At the ωB97M-V/SMD//B3LYP-D4 level, intermediate, acid hydrolysis of Si-Ge in SiH(GeH$_3$)(OH)-GeH$_3$ by H$_3$O⁺ (aq), SiGe cluster model (3 further explicit waters, etchant at 1 mol/L, direct path with no adduct; at this point: with the bond broken and a new group on the center) shows a partial charge on the central Si from IAO population analysis of 1.25 e and a leaving Ge atom charge (IAO) of -0.30 e.
At the PBEsol ΔSCF on r2SCAN geometries level, the Be–H complex (Be$_{B}$–H$_{i}$) in cubic BAs (space group No. 216) (charge 0, atom: As with 3 B at 2.05 to 2.06 Å and 1 Be at 2.10 Å, 2.1 Å from the defect) (remark: such values missed their lab check; one k-point can split like atoms by about 0.3 eV) shows an As 3d core-level shift (CLS) referenced to the ideal bulk crystal of -0.46 eV.
According to RPBE//rev-vdW-DF2, Rh(CO) adsorbed on a MnP-type RhSi(011) slab (axes b < a < c), Si-terminated and precovered with 2.5 Cl per nm² (A = 1.58 nm²) (remark: the same calculation in rev-vdW-DF2 missed its lab check on clean surfaces) has a ΔE$_f$ [Rh(s), CH$_4$(g), H$_2$O(g), H$_2$(g) reference] of 1.52 eV and a weakening of adsorption relative to the clean surface (positive if weaker) of 0.01 eV.
According to r2SCAN+rVV10, the band of the O-H stretch of hydrogen-bonded OH bonded to Si (one mode per cell) at the reacting site before the step O-MoCl4* + N2H4 → O-MoCl3(NHNH2)* + HCl (earlier: MoCl5 binds at O-H and loses Cl as HCl) on α-cristobalite SiO$_2$(101) surface with 4.9 single silanol groups per nm² (simulation cell of 1.6 nm²) (remark: such values missed their lab check in r2SCAN+rVV10) has a band position (harmonic approximation) of 3635 1/cm and a harmonic vibrational frequency upon H-to-D isotopic substitution of 2649 1/cm.
At the r2SCAN+rVV10 level, the band of the bend of OH bonded to two Hf (the 2nd highest in wavenumber of 3 such; one mode per cell) at the reacting site after the step O-H* + HfCl4 → O-HfCl3* + HCl on hydroxylated m-HfO$_2$(-111) (2.3 terminal OH and 2.3 μ-OH per nm²) (simulation cell of 1.3 nm²) (remark: not checked against measurements; the product may have lower forms) shows an out-of-plane IR intensity per cell of 18 km/mol.
According to DD-r2SCAN, the C–Ti complex (CSi–TiSi) in beta-Si$_3$N$_4$ (total magnetic moment 1 μB for q = -1 and 0 μB for q = -2, metastable configuration at q = -1) (remark: the spin is unsure; a lower electronic state was found; such barriers missed their lab check, and real ones can be far lower) has a classical barrier to electron trapping by the defect in charge state -1, from configuration-coordinate curves of 1.00 eV, an activation barrier for capture of an electron at charge -1, Marcus model of 0.45 eV and an E$_b$ (Marcus), hole capture, q = -2 of 1.13 eV.
According to rev-vdW-DF2, Ti(CH3)2Cp2 adsorbed on Si-terminated C54-TiSi2(111) precovered with 7.7 CH3 per nm² (A = 1.82 nm²) (remark: this method missed its lab check on clean surfaces; the surface itself rearranges) has an adsorption energy (negative values indicate binding) of -0.58 eV and a weakening of adsorption relative to the clean surface (positive if weaker) of 0.10 eV.
At the ωB97X-D3(BJ) level, the gas-phase oxidative addition Rh(CH2CHCH2)(CO) + SiHCl3 → RhH(CH2CHCH2)(SiCl3)(CO) shows a Hirshfeld charge of Rh in the first reactant of 0.19 e, a length of the reacting Si–H bond in the second reactant of 1.47 Å, a Mayer bond order (MBO) of the reactive Si–H bond in the second reactant of 0.94 and a charge on the silicon centre in the second reactant by Hirshfeld partitioning of 0.35 e.
At the r2SCAN level, the Ge-O pair (Ge on Cu's site and interstitial O) in Cu (space group Fm-3m) (108-site supercell, 4.02 Å apart, sharing 1 host neighbour, O beside 6 Cu) (remark: not checked against measurements) shows a binding energy E$_b$ (positive values indicate an attractive interaction) of -0.002 eV.
At the r2SCAN molecular dynamics level, one impact of a neutral 35 eV Ar atom on Si$_{0.5}$Ge$_{0.5}$(100)-p(2×2) (clean, buckled dimers) (incidence angle 0° from the normal, aimed 0.1 Å from the highest Si, line passing an Si (depth 0.9 Å) at 0.10 Å and an Ge (depth 3.1 Å) at 1.97 Å, 0 K, depths below the host's topmost atom, negative if above) (remark: one trajectory, not a mean) shows a potential energy change at 1 fs of -0.02 eV, a potential energy change at 6 fs of 0.08 eV, a potential energy change at 11 fs of 0.63 eV, a potential energy change at 16.1 fs of 2.82 eV, a potential energy change at 21.7 fs of 14.19 eV and a potential energy change at 23 fs of 16.82 eV.
At the r2SCAN+rVV10 level, wurtzite Al$_{0.67}$Sc$_{0.33}$N with 4.17% Ca and 4.17% Hf on the cation sublattice (0 GPa, Al$_{28}$Sc$_{16}$Hf$_2$Ca$_2$N$_{48}$ quasirandom supercell, single configuration) shows a cell volume per cation of 23.86 Å3, a lattice constant ratio (c/a) of 1.513 and an average internal parameter u of 0.3985.
At the ωB97X-D3(BJ) level, gaseous Ru(NH2)2Cl2(CO)2 shows a dipole moment of 5.72 D.